DFT results

amorphous SiO2 with 4.1 OH per nm², band of the bend of OH bonded to Si (the highest in wavenumber of 3 such; one mode per cell) at the reacting site before the step O-H* + SiMe3(NC4H8) → O-SiMe2(NC4H8)* + CH4, 1.5 nm² cell by r2SCAN+rVV10 (remark: such values missed their lab check in r2SCAN+rVV10; one small patch, and a learned potential made the glass) → ν̃_harm 1073 cm^-1, harmonic wavenumber ν̃ of the deuterated analogue (D instead of H) 827 cm^-1